DFT results

P63/mmc Mg(0001) on P63/mmc WS2(0001) by r2SCAN+rVV10 (remark: this method failed a lab check: work of separation) → work of separation per unit area 0.533 J/m²
Fm-3m Au(111) on Fd-3m ZrMo2(110) by r2SCAN+rVV10 → work of separation per unit area 4.00 J/m², minimum interfacial distance 2.70 angstrom, contact potential difference (CPD) 1.29 eV